Calculated properties

[r2SCAN] HfRuPtCu (space group Pmmm): bulk elastic modulus = 214 GPa